* Co3Ru [P-6m2]: PBEsol density 10.31 g/cm³, mean distance to the nearest neighbour 2.447 Å, lattice constant a 2.551 Å, lattice constant c 7.939 Å, mean distance from the Ru site to its 12 nearest neighbours 2.537 Å
* ordered Cs0.5Rb0.5NaSe0.5S0.5 [Pm]: HSE06 density 3.353 g/cm³, mean distance to the nearest neighbour 3.090 Å
* SrB2Te4 [I422]: PBEsol density 5.381 g/cm³, mean distance to the nearest neighbour 2.442 Å, lattice constant a 7.961 Å, lattice constant c 6.033 Å, mean distance from the Sr site to its 8 nearest neighbours 3.376 Å
* ordered Cs2HgAs0.5Sb0.5 [Amm2]: r2SCAN density 5.082 g/cm³, mean distance to the nearest neighbour 3.216 Å, lattice constant a 7.752 Å, lattice constant b 11.46 Å, lattice constant c 8.313 Å, mean distance from the Hg site to its 2 nearest neighbours 2.792 Å